Calculated properties

| Crystal | Symmetry | Case | Method | Remark | Formation energy [eV] |
|---|---|---|---|---|---|
| antifluorite Be2B | Fm-3m | neutral Be vacancy, 48-atom cell, Be-rich | DFT-PBE | doubtful | 2.82 |
| Al2RuB6 | R-3m | neutral point defect V_B, 36-atom supercell, referenced to the pure elements | DFT-PBE | - | -0.02 |
| gallium-I | - | neutral point defect V_Ga, 32-atom supercell, referenced to the pure elements | MS2 | doubtful: it includes the strain energy of another functional's geometry | 1.13 |
| ordered Ge0.25Si0.75 | R-3 | neutral point defect V_Si, germanium-rich, 32 atoms/cell | DFT-PBE | - | 1.71 |
| thallium arsenic selenide | R3m | neutral point defect As_Tl, 28-atom supercell, referenced to the pure elements | PET-OMat-S (machine-learned potential) | - | 1.62 |
| PtBaSi | P213 | neutral point defect V_Pt, 24-atom supercell, referenced to the pure elements | PET-OMAD-S (machine-learned potential) | - | 2.82 |
| Ta2Hf6TeSSe14 | - | neutral point defect V_Hf (site 4 of 4) in a sheet, 24-atom supercell, referenced to the pure elements | DFT-PBE | - | 5.04 |
| Y2TaNbO8 | P2 | neutral Nb-on-Y antisite (site 2 of 2), 24-atom cell, from the pure elements | TPSS | doubtful: it includes the strain energy of another functional's geometry | 5.56 |
| Bi2Sb2SeSTe4 | - | neutral Te vacancy (site 2 of 4) in a sheet, 20-atom cell, from the pure elements | r2SCAN+D3(BJ) | doubtful: it includes the strain energy of another functional's geometry | 2.10 |
| Si2GeO6 | C2 | neutral point defect V_O (site 2 of 3), 36-atom supercell, referenced to the pure elements | SevenNet-l3i5 (machine-learned potential) | - | 5.51 |
| Si2GeC | P1 | neutral point defect C_Si (site 4 of 6), 36-atom supercell, referenced to the pure elements | PW91 | doubtful: it includes the strain energy of another functional's geometry | 2.71 |
| ordered Ge0.6Si0.4 | Cm | neutral point defect V_Si (site 2 of 4), silicon-rich, 30 atoms/cell | DFT-PBEsol | doubtful | 2.38 |
| ordered Sn0.125Si0.375Ge0.5 | Pmm2 | neutral point defect Si_Sn, 32-atom supercell, referenced to the pure elements | PET-MAD-S 1.6 (machine-learned potential) | - | -0.14 |
| GaAlS3 | C2/m | neutral Al interstitial, 30-atom cell, from the pure elements | PBEsol+D3 | doubtful: it includes the strain energy of another functional's geometry | 0.88 |
| platinum disulfide | P-3m1 | neutral point defect V_S, sulfur-rich, 27 atoms/cell | optB86b-vdW | doubtful: it includes the strain energy of another functional's geometry | 2.13 |
| murashkoite (iron monophosphide) | - | neutral point defect N_i, iron-rich, 32 atoms/cell | DFT-r2SCAN | doubtful: it includes the strain energy of another functional's geometry | 3.77 |